| formula | symmetry | functional | remark | magnetic moment [μB/atom] |
|---|---|---|---|---|
| CuRhBa$_{2}$ | P6$_{3}$/mmc, No. 194 | r2SCAN+rVV10 | - | 0.0 |
| Co$_{8}$NbHf$_{3}$ | R3m, No. 160 | DFT (r2SCAN) | - | 0.8 |
| hexagonal InNi$_{2}$ | P6$_{3}$/mmc, No. 194 | DFT (r2SCAN) | - | 0.0 |
| Al$_{2}$GaAs$_{3}$ | Cc, No. 9 | DFT (r2SCAN) | - | 0.0 |
| Ag2HgGeTe3Se | Cm | HSE06+D3 | - | 0.0 |
| MnP-type CoP | - | DFT (r2SCAN) | - | 0.1 |
| AlLiTe$_{2}$ | I-42d, No. 122 | hybrid DFT (HSE06) | - | 0.0 |
| In$_{15}$Ge$_{16}$ReTe$_{48}$ | C2, No. 5 | r2SCAN+rVV10 | the magnetic order is undecided | 0.0 |